Computed values

PET-OMAD-S (machine-learned potential) run on In3GaSe3S, atomically thin sheet, +0.75% biaxial strain in its plane finished: minimum optical phonon frequency ω_min at the Γ point (imaginary modes negative) = 37.83 cm^-1
RPBE run on NiCoIn in P63/mmc, on the lattice of NiAuIn finished: magnetic moment per atom = 0.60 μ_B/atom
PBEsol+SOC run on InGaS2, atomically thin sheet, on the lattice of InGaSe2 (remark: doubtful) finished: EA = 4.97 eV
PBEsol run on LaPt2GeAs in Pmm2 finished: V/N = 19.2 Å³/atom